First-principles data

Calculations on WO₂F_ad on the Si termination of tetragonal WSi₂(112) already bearing O adatoms at an areal density of 4.8 nm⁻² (1.24 nm² cell) with rev-vdW-DF2 (remark: the surface itself rearranges) yield a nearest-neighbor distance from adsorbate W to surface W of 2.50 Å, a shortest W–Si bond length between adsorbate and surface of 2.62 Å, a shortest O–Si bond length between adsorbate and surface of 1.66 Å, a r(W–F) within the adsorbate of 1.89 Å and a r_max(W–O), adsorbate-internal bonds of 1.97 Å.